DFT results

Within r2SCAN on r2SCAN+rVV10 geometries, intact adsorbed HfBr4 on hydroxylated (1̄11) surface of monoclinic ZrO₂ with 4.5 bridging OH groups per nm² (coverage 0.75 per nm²) (remark: a bond of the surface opens) is found to have a ΔE_vac relative to the adsorbate-free surface of 1.24 eV.
*CH₃OH → *CH₃O + *H on Mo(321) predosed with chlorine to 7.2 atoms nm⁻² (1.11 nm² cell) was studied in rev-vdW-DF2, where its oxygen-hydrogen distance in the activated complex (bond being broken) equals 1.30 Å, its ν_imag of the transition state (magnitude, slab frozen) equals 1400 cm^-1, its transition-state net Bader charge of the adsorbate equals -0.37 e and its zero-point energy correction to the forward activation energy equals -0.18 eV.